DFT results

Compound; Space group; Case; Method; Remark; (+/0) thermodynamic transition level above the valence band edge [eV]; (+/0) thermodynamic transition level below the conduction band edge [eV]; (0/−) thermodynamic transition level above the valence band edge [eV]; (0/−) thermodynamic transition level below the conduction band edge [eV]
InAl7N8; Cm, monoclinic; Si_N, chemically ordered alloy, 2a site, 4 Al neighbors, mean bond length 1.94 Å; r2SCAN with HSE06 band edges; "the host's gap may be too narrow; this method missed its lab check"; 2.07; 2.46; 2.79; 1.74